Calculated properties

4H-SiC [P63mc], Be on Si's site next to interstitial H, 4H polytype, charge -1, on the Si site with 4 C at 1.89 to 1.90 Å, atom: Be with 1 H at 1.57 Å and 3 C at 1.79 to 1.80 Å, part of the defect
functional: r2SCAN ΔSCF
remark: such values missed their lab check, which had only other elements; functionals differ on Be's initial-state shifts
Be 1s BE shift due to initial-state effects, relative to the Be-on-Si defect at q = -2: 0.75 eV
final-state contribution to the Be 1s core-level shift relative to Be on the Si site in charge state -2: 0.22 eV